## potassium magnesium antimonide KMgSb [P4/nmm, tetragonal]
r2SCANh results
energy of formation: -0.8 eV/atom

## scandium tin fluoride Sc2SnF8 [Cmcm, orthorhombic]
r2SCAN+rVV10 results
energy of formation: -3.7 eV/atom

## zinc beryllium sulfide ZnBeS2 [R3m, rhombohedral]
r²SCAN results
energy of formation: -1.1 eV/atom

## zinc aluminum sulfide ZnAl2S4 [I-4, tetragonal]
r2SCAN+rVV10 results
energy of formation: -1.2 eV/atom

## LaPtGe [I41md]
r²SCAN results
energy of formation: -1.2 eV/atom

## CeRhPt2 [P4/mmm]
r²SCAN results
energy of formation: -0.9 eV/atom

## ScPtSn intermetallic [P-62m, hexagonal]
GGA-PBE results
energy of formation: -1.0 eV/atom

## Cs2CaCl4 [I4/mmm]
r2SCAN0 results
energy of formation: -2.6 eV/atom

## KNaS2 [P63/mmc]
r²SCAN results
energy of formation: -1.1 eV/atom

## KIrCd3 intermetallic [Pm-3m, cubic]
r²SCAN results
energy of formation: 0.0 eV/atom

## sodium chromium oxide NaCrO2 [Fd-3m, cubic]
r²SCAN results
energy of formation: -2.3 eV/atom
measured: NaCrO2 (hexagonal, R-3m): formation enthalpy -876.5 kJ/mol (298 K)

## ordered K1.5Na0.5O [Ibam, orthorhombic]
GGA-PBE results
energy of formation: -1.0 eV/atom

## barium lead fluoride BaPb2F6 [P-3m1, trigonal]
PBE0 results
energy of formation: -3.0 eV/atom

## AlScCO [P63mc, hexagonal]
r²SCAN results
energy of formation: -1.9 eV/atom

## uranium nickel antimonide U3Ni3Sb4 [I-43d, cubic]
GGA-PBE results
energy of formation: -0.4 eV/atom

## fcc MoH
r²SCAN results
energy of formation: 0.1 eV/atom

## potassium silver fluoride K2AgF4 [Cmce, orthorhombic]
r²SCAN results
energy of formation: -2.3 eV/atom

## LuLaO2F2 [P21, monoclinic]
HSE results
energy of formation: -4.0 eV/atom

## BiLuO2Cl2 [P4mm, tetragonal]
r²SCAN results
energy of formation: -2.4 eV/atom

## Dy3HgC [Pm-3m]
r2SCAN+rVV10 results
energy of formation: -0.5 eV/atom

## copper tin phosphide CuSn2P2 [R-3m, rhombohedral]
GGA-PBE results
energy of formation: 0.1 eV/atom

## CsAuI4 [P21/c]
r2SCAN+rVV10 results
energy of formation: -0.7 eV/atom

## sodium gadolinium chloride NaGdCl4 [P-1, triclinic]
r2SCAN+rVV10 results
energy of formation: -2.5 eV/atom

## TiK3Cl2F4 [Pmna, orthorhombic]
r2SCAN+U results
energy of formation: -3.0 eV/atom

## Na3Si5B3O16 [P63]
r²SCAN results
energy of formation: -2.8 eV/atom

## FeCoNi2Al4 intermetallic [P4/mmm, tetragonal]
r²SCAN results
energy of formation: -0.5 eV/atom

## potassium lithium cadmium sulfide KLiCdS2 [I-4m2, tetragonal]
HSEsol results
energy of formation: -1.2 eV/atom

## cobalt palladium chloride CoPd2Cl6 [C2/m, monoclinic]
r2SCAN+U results
energy of formation: -0.7 eV/atom

## Sn4Ge2SbAs3 [P3m1, trigonal]
r²SCAN results
energy of formation: 0.0 eV/atom

## U3P3S [R-3, rhombohedral]
r²SCAN results
energy of formation: -1.3 eV/atom

## uranium aluminum carbide UAl3C3 [P63/mmc, hexagonal]
r2SCAN+rVV10 results
energy of formation: -0.3 eV/atom

## rubidium calcium yttrium fluoride RbCaYF6 [P-6, hexagonal]
HSE results
energy of formation: -3.9 eV/atom